Simulation summary

r2SCAN+rVV10 predicts that the reaction [C2HN3]H* + RuO4 → [C2HN3]ORuO2(OH)* at a full inhibitor layer of 1,2,4-triazole (bound by triazole + OH* → C2H2N3* + H2O; 3.4 per nm²) on amorphous SiO2 surface with an OH density of 4.1 nm⁻² (A = 1.45 nm² per cell) (remark: one patch of a glass that a learned potential made; the slab has a lower form) has a reacting H-O distance at the transition state of 1.52 Å, a reacting C-O distance at the transition state of 1.68 Å and a reacting C-H distance at the transition state of 1.18 Å.